Simulation summary

HfO2 in Pca21, W on Hf's site, charge -2, spin 1, about C1 symmetry, nucleus: O with 3 Hf at 2.02 to 2.76 Å and 1 W at 2.09 Å, 2.09 Å from the atom with the most spin | DD-PBE0 on HSE06 geometries (remark: this charge is never the stable one; the electron may be partly the host's own) | a_iso(¹⁷O): 1.88 MHz | ¹⁷O anisotropic HFCC A_aniso (A∥ = A_iso + 2A_aniso): 2.56 MHz | oxygen-17 quadrupole coupling constant (QCC): -2.59 MHz | spin-up minus spin-down electron count in the atom's Voronoi cell: 0.069 electrons
low-cristobalite SiO2(101) carrying 4.9 single silanol (≡Si–OH) sites per nm², etch step (*NH)SiF2(CH3) + HF(g) + NH3(g) → *NH2 + NH3(g) + SiF3(CH3)(g) (HF breaking the last Si-N back bond, with NH3 as the proton's relay), 1.63 nm² surface cell | HSE06-D3(BJ)//r2SCAN+rVV10 (remark: r2SCAN+rVV10 missed its lab check on barriers; a lower path may exist) | ΔE‡ measured from the separated reactants: -1.05 eV | reverse barrier from an intermediate: 0.26 eV
thermal ALD of Ni on Ni(111) from Ni(Me-amd)2, then chd, doses: 10 Pa for 2 s then 100 Pa for 10 s, with 5 s purges, Me-amd: N,N'-dimethylacetamidinate, chd: 1,3-cyclohexadiene | a mean-field microkinetic model on r2SCAN+rVV10//rev-vdW-DF2 (worse than guessing on published processes) (remark: this model missed its lab check; the model has no sink for the precursor's carbon, so any that stays limits growth; self-limited growth, with solid C favoured) | net Ni deposition per ALD cycle at 300 °C: 0.28 atoms/nm² | net Ni deposition per ALD cycle at 400 °C: 0.83 atoms/nm²
amorphous-phase Ga2O3, reaction Ga-O + HBr → Ga-Br + H-O of one molecule with one Ga-O bond, one typical bond, r = 2.01 Å, θ(Ga–O–Ga) = 107°/131° to it, nearest neighbors of attacked Ga: 6 O, of leaving O: 3 Ga | r2SCAN on r2SCAN+rVV10 geometries (remark: the same calculation in r2SCAN+rVV10 missed its lab check on reaction energies; a learned potential made the glass; other bonds change too; the search is unsure in glasses with a metal; the molecule falls apart with no barrier) | overall reaction energy from the free gas molecule and guest-free glass to the product (negative if downhill): 1.50 eV
chd* → cyclo[CH2CHCHCHCHCH]* + H* on Rh(111) at a CH2CHCH2 precoverage of 3.0 nm⁻², 1.01 nm² cell, chd: 1,3-cyclohexadiene | rev-vdW-DF2 (remark: the barrier may be too high, as the path starts above the reactants' lowest state; the layer rearranges into a higher form than its reference, and a lower one may exist) | d(C–H) at the transition state for the bond being cleaved: 1.33 Å | magnitude of the imaginary vibrational wavenumber at the saddle point, slab kept rigid: 311 1/cm | net adsorbate charge at the transition state from Bader analysis: -0.16 e | zero-point energy correction to the forward activation energy: -0.12 eV
β-Si3N4, C-vacancy pair (C_N–v_N), first N site 3-coordinate by Si, mean 1.73 Å, second N site 3-coordinate by Si, mean 1.74 Å, spin-only moments 1 μB (charge -1) and 0 μB (charge -2), charge -2 in a higher-lying local minimum | HSE06 + one-dimensional multiphonon theory (remark: the pair isn't bound at some charges; depends on where the coupling is taken; such values missed their lab check badly, and real capture can be far faster) | σn (direct multiphonon, 300 K, q = -1): 1.6e-19 cm² | σn (direct multiphonon, 150 K, q = -1): 1.4e-20 cm² | σn (direct multiphonon, 450 K, q = -1): 6.5e-19 cm² | Cn (300 K, direct multiphonon capture, defect charge q = -1 before capture): 2.2e-12 cm³/s | activation energy of the electron capture cross-section near 300 K, charge state -1: 0.09 eV
monoclinic ZrO2 in P21/c, F-La pair (F_O–La_Zr), charge 0, on the O site with 3 Zr at 2.05 to 2.16 Å, atom: Zr with 6 O at 2.06 to 2.18 Å and 1 F at 2.19 Å, 2.2 Å from the defect | r²SCAN | ground-state Bader charge of Zr: 2.67 e | Bader charge difference Δq of Zr (defective minus pristine crystal): 0.01 e
Al(CH3)Cl adsorbate on D0₂₃-type ZrAl3(110), Al termination | r2SCAN+rVV10//rev-vdW-DF2 (remark: the same calculation in rev-vdW-DF2 missed its lab check) | formation energy referenced to solid Al and gas-phase CH4, HCl and H2: -1.67 eV